DFT results

Compound; Space group; Functional; Remark; Relative energy E_rel (reference: P-43m ordering) [meV/atom]
Ag₃NbSe₄; P-42m, #111; GGA-PBE; doubtful: it includes the strain energy of another functional's geometry; 97.53